Computed values

Sn4AgPd3La2 [P-4m2] / DFT-r2SCAN / (ρλ)_max (worst transport axis): 21.9 ×10⁻¹⁶ Ω m²
AgGaO2 [R3m] / DFT-r2SCAN / electron occupation of the 4d subshell per silver atom: 9.8 / barycentre of the filled part of the Ag 4d band referenced to the valence band edge E_v: -2.49 eV / electron occupation of the 4s subshell per gallium atom: 0.5 / barycentre of the filled part of the Ga 4s band referenced to the valence band edge E_v: -5.91 eV / electron occupation of the 4p subshell per gallium atom: 0.7 / barycentre of the filled part of the Ga 4p band referenced to the valence band edge E_v: -3.89 eV
GaCuCoTi [F-43m] / DFT-r2SCAN / calculated band gap: 0.00 eV
Fr2ZnFeC6N6 [Fm-3m] / r2SCAN shifted to the HSE06 gap / static refractive index n(0): 1.78 / optical dielectric constant: 3.18 / index of refraction at 589 nm: 1.81 / Abbe number V_d: 41 / threshold energy for direct absorption of 1 per micrometer: 6.04 eV / calculated E_onset − E_g: 0.32 eV
ScBaF5 [Immm] / r2SCAN + SOC / spin-splitting energy ΔE (VB): 0.00 meV / spin-splitting coefficient α_VB: 0.00 eV Å / CB spin splitting: 0.00 meV / coefficient α of the linear-in-k spin splitting in the conduction band: 0.00 eV Å
Ir3Si4 [Pnma] / DFT-r2SCAN / DOS at the Fermi level (SOC included): 0.11 per eV per atom / cohesive energy per atom with spin-orbit coupling (SOC): 6.08 eV atom⁻¹
AcNiLiF6 [P312] / r2SCAN+U shifted to the HSE06 gap / static refractive index n(0): 1.51 / optical dielectric constant: 2.27 / index of refraction at 589 nm: 1.52 / long-wavelength Δn: 0.009 / Δn at 589 nm: 0.009 / Abbe number V_d: 87
GaCoCuO4 [Imma] / r2SCAN+U / shear modulus: 75.3 GPa / elastic modulus: 200 GPa / Poisson's ratio: 0.33 / mass per unit volume: 5.94 g/cm3 / incompressibility K: 191 GPa / universal anisotropy index A^U: 0.62